{"compound": "HgY2O4", "space_group": "C2/m, monoclinic", "method": "a fit to the RPA's screening (on r2SCAN's bands)", "screening wavenumber [Å⁻¹]": 1.39}
{"compound": "ZrCuCsSe3", "space_group": "Cmcm, orthorhombic", "method": "a fit to the RPA's screening (on r2SCAN's bands)", "screening wavenumber [Å⁻¹]": 1.20}
{"compound": "BN", "space_group": "Fmm2", "method": "a fit to the RPA's screening (on r2SCAN's bands)", "screening wavenumber [Å⁻¹]": 1.42}
{"compound": "Ga2MgSiN4", "space_group": "Pmn21, orthorhombic", "method": "a fit to the RPA's screening (on r2SCAN's bands)", "screening wavenumber [Å⁻¹]": 1.40}
{"compound": "hexagonal La2O2S", "space_group": "P-3m1", "method": "a fit to the RPA's screening (on r2SCAN's bands)", "screening wavenumber [Å⁻¹]": 1.36}
{"compound": "CdAg2SiS4", "space_group": "I-42m, tetragonal", "method": "a fit to the RPA's screening (on r2SCAN's bands)", "screening wavenumber [Å⁻¹]": 1.27}
{"compound": "AlLa5Si2O13", "space_group": "Pm, monoclinic", "method": "a fit to the RPA's screening (on r2SCAN's bands)", "screening wavenumber [Å⁻¹]": 1.39}
{"compound": "AlGa2AsTe3", "space_group": "Cm, monoclinic", "method": "a fit to the RPA's screening (on r2SCAN's bands)", "screening wavenumber [Å⁻¹]": 1.16}
{"compound": "ordered Hg0.25Zn0.75Te", "space_group": "I-42m, tetragonal", "method": "a fit to the RPA's screening (on r2SCAN's bands)", "screening wavenumber [Å⁻¹]": 1.16}
{"compound": "WZr3N6", "space_group": "Cmc21, orthorhombic", "method": "a fit to the RPA's screening (on r2SCAN's bands)", "screening wavenumber [Å⁻¹]": 1.44}
{"compound": "chalcopyrite silver gallium telluride", "method": "a fit to the RPA's screening (on r2SCAN's bands)", "screening wavenumber [Å⁻¹]": 1.15}
{"compound": "AlCd2AgTe4", "space_group": "I-42m, tetragonal", "method": "a fit to the RPA's screening (on r2SCAN's bands)", "screening wavenumber [Å⁻¹]": 1.14}